When a Zn atom (neighbours O at 1.89, 1.90, 2.02 and 2.10 Å; nearest metal Ga at 2.73 Å; 2.56 Å from the defect) at interstitial H (charge +1; as a hydroxyl; nearest metals Ga at 2.4 Å, Zn at 2.4 Å, Zn at 2.6 Å, Zn at 2.9 Å and Zn at 3.2 Å) in amorphous InGaZnO4 quenched at 270 K/ps is calculated with HSE06 ΔSCF on r²SCAN geometries (remark: not checked against measurements; a learned potential made the glass; without the cell's charged background, about 0.2 eV higher per unit of positive charge), the core-level Zn 2p binding-energy shift (relative to its element's mean in the defect-free film) is 0.24 eV.